Computed values

compound; space group; system; observed; functional; remark; result
corundum-type indium sesquioxide; -; (0001)-oriented surface, 9.7 Å film; bulk In2O3 (corundum type, R-3c): band gap 3.0 eV (approximate); HSE06@PBE; -; calculated electronic band gap 2.81 eV
In₂AlGaO₆; R3; Zn_In (site 2 of 2), 25% Zn; -; PBEsol; doubtful; calculated maximum gap around the Fermi energy 2.196 eV
NbW₇C₈; Fm3̄m; -; -; PET-OMat-S (machine-learned potential); -; atomic volume 10.6 Å3/atom
Si₄CGe₃; R3m; -; -; r2SCAN; -; "a 3.752 Å; c lattice constant 36.80 Å"
W₂Mo₅; R3̄m; (0001)-oriented surface, 6.3 Å film; -; PBE; -; work function 3.91 eV
dibarium silicide; Fm3̄m; (111)-oriented surface, 18.5 Å film; -; PBEsol; doubtful: it includes the strain energy of another functional's geometry; surface formation energy 0.38 J/m^2
GaBSb2; R3m; Ge substituting for Sb (next to 1 B and 3 Ga), 12.5% Ge; -; r2SCAN; doubtful; density of states within about 0.4 eV of the Fermi energy 0.117 states/eV per atom
Si₄GeC₃; P4̄3m; -; -; r2SCAN; doubtful; density of states within about 0.4 eV of the Fermi energy 0.075 states/eV per atom
chalcopyrite CGSe; I4̄2d; V_Cu⁰, 32-atom cell, from the pure elements; -; PBE; -; E_f 0.43 eV
rock-salt lead monoselenide; -; (001)-oriented surface, 15.6 Å film; -; r2SCAN; -; surface formation energy 0.25 J/m^2
RbO; Immm; -; formation enthalpy -472 kJ/mol for Rb2O2, or -1.22 eV/atom (298 K); PBE; doubtful: it includes the strain energy of another functional's geometry; ΔE_f -0.98 eV/atom
NbW₂; Fmmm; (010)-oriented surface, 11.4 Å film; -; PBE+SOC; -; density of states within about 0.2 eV of the Fermi energy 0.785 states/eV per atom